Crystal, Symmetry, Functional, V/N [Å³ per atom]
NbTaN2, "P-6m2, No. 187", optB88-vdW, 11